Calculated properties

HSE06 hybrid DFT gives a lattice vacancy in Si-I (charge -1, spin 1/2, about C2v symmetry, nucleus: Si with 4 Si at 2.36 to 2.38 Å, 4.05 Å from the atom with the most spin, mean of 2 alike) (remark: not the lowest state that a search found; the ground state is unsure; rough, as it's sensitive to the k-mesh; the isotropic part lacks core polarization) an isotropic HFCC of ²⁹Si of -24.8 MHz and a silicon-29 dipolar hyperfine coupling constant (A∥ − A$_{iso}$)/2 of -3.97 MHz.